Calculated properties

Q: What does r²SCAN+U give for SrCoO2F (P21)?
A: The ΔH_f is -2.53 eV atom⁻¹.

Q: What does r2SCAN give for MoSi3 (#51)?
A: The ΔH_f is -0.19 eV atom⁻¹.

Q: What does r²SCAN+rVV10 give for Bi4O5S (#15)?
A: The ΔH_f is -1.18 eV atom⁻¹.

Q: What does r²SCAN+rVV10 give for Pb2TiO5 (#46)?
A: The ΔH_f is -1.98 eV atom⁻¹.